Tm2Ti2O7 (space group Fd-3m), F on O's site, site 48f at 0.42 0.12 0.12, in the growth that favours it most; r2SCAN with HSE06 band edges (remark: further charges may be stable); defect formation energy E^f for a mid-gap Fermi level -0.77 eV
Bi2SSe2 (space group No. 160), H at an interstitial site (H_i); DD-RSH-CAM; (+/0) CTL above the VBM 1.03 eV; (+/0) CTL below the CBM 0.00 eV